Calculated properties

[WC] WNb3 in R-3m: DOS within ~0.2 eV of EF = 1.129 states/eV per atom, ⟨vF⟩ = 5.544 10⁵ m/s
[DFT-PBEsol] orthorhombic NbMoSi4 in Amm2: DOS within ~0.2 eV of EF = 0.597 states/eV per atom
[DFT-PBEsol] rhombohedral MoNbTa2C3 in R3m, at 10 gigapascals: DOS within ~0.2 eV of EF = 0.202 states/eV per atom
[DFT-PBE] orthorhombic SnGe5 in Imm2: DOS within ~0.2 eV of EF = 0.030 states/eV per atom
[DFT (LDA)] monoclinic PbSi7 in Pm, keeping the GeSi7 lattice: DOS within ~0.2 eV of EF = 0.096 states/eV per atom
[DFT-PBEsol] Na2Mn2CS in P4mm: DOS within ~0.2 eV of EF = 0.648 states/eV per atom, degree of spin polarisation around EF = -27.26 %, largest local spin magnetic moment μ_spin = 1.072 Bohr magnetons
[DFT-PBE] hexagonal WTaN2 in P-6m2, (10-10) biaxial strain, ε = -1.5%: DOS within ~0.2 eV of EF = 0.404 states/eV per atom, ⟨vF⟩ = 5.642 10⁵ m/s
[DFT (LDA)] trigonal Si2CGe in P3m1, (10-10) biaxial strain, ε = +2%: DOS within ~0.2 eV of EF = 0.242 states/eV per atom, strain energy = 8.582 meV/atom, mean in-plane stress σ∥ (positive = tensile) = 4.678 GPa
[DFT (r2SCAN)] tetragonal SnInAg6 in P4/mmm, (001) biaxial strain, ε = -1.5%: DOS within ~0.2 eV of EF = 0.289 states/eV per atom
[DFT-PBE] tetragonal Pb4HgPd in I422, -1% uniaxial deformation along [001]: DOS within ~0.2 eV of EF = 0.413 states/eV per atom, strain energy = 0.377 meV/atom, uniaxial normal stress (compression negative) = -0.469 GPa
[DFT-PBE] orthorhombic InPd2Sb in Pmma: DOS within ~0.2 eV of EF = 0.449 states/eV per atom
[PBE+SOC] rhombohedral SnGe in R-3m, +2.25% uniaxial deformation along [11-20]: DOS within ~0.2 eV of EF = 0.049 states/eV per atom
[WC] rhombohedral NbTaC2 in R-3m: DOS within ~0.2 eV of EF = 0.337 states/eV per atom, ⟨vF⟩ = 7.512 10⁵ m/s
[DFT-PBE] rhombohedral Mo3Hf2N5 in R-3m (remark: doubtful): DOS within ~0.2 eV of EF = 0.560 states/eV per atom
[DFT-PBE] B2 NbRu in Pm-3m: DOS within ~0.2 eV of EF = 1.468 states/eV per atom, ⟨vF⟩ = 3.349 10⁵ m/s
[DFT (LDA)] monoclinic Ti3WSi2Ge2 in Pm: DOS within ~0.2 eV of EF = 0.573 states/eV per atom